Computed values

intermetallic TiV6Mo3 (P2_1/m, monoclinic) was studied in DFT (r2SCAN), where its number of electrons in occupied 3d states per Ti atom equals 2.9, its band center ε_3d − EF of occupied Ti states equals -1.32 eV, its number of electrons in occupied 3d states per V atom equals 3.9, its band center ε_3d − EF of occupied V states equals -1.47 eV, its number of electrons in occupied 4d states per Mo atom equals 5.4 and its band center ε_4d − EF of occupied Mo states equals -2.18 eV.

Within DFT (r2SCAN), Tb4N2Se3 (C2/m) is found to have a bulk elastic modulus of 74 GPa.

Within DFT (r2SCAN), calcium gallium silicide (Ca5Ga2Si) (I4/mcm, tetragonal) is found to have a plasma frequency ωp of 1.91 eV, an RMS Fermi velocity of 2.42 ×10⁵ m/s, a ρ0 × λ of 36.5 ×10⁻¹⁶ Ω m², a minimum plasma frequency of 1.66 eV, a largest intraband plasma frequency of 2.02 eV and a resistivity × MFP along the best axis of 33.6 ×10⁻¹⁶ Ω m².

Within DFT (r2SCAN), zirconium niobium boride (ZrNbB3) (Cmcm, orthorhombic) is found to have a principal component of the electric field gradient at the zirconium site of 3.48 ×10²¹ V/m², a η of the EFG at Zr of 0.08, a size of the Zr NMR quadrupolar coupling CQ of 14.8 MHz, a highest zero-field quadrupole resonance frequency of the Zr nuclei of 4.43 MHz, a principal component of the electric field gradient at the niobium site of 5.65 ×10²¹ V/m² and a η of the EFG at Nb of 0.12.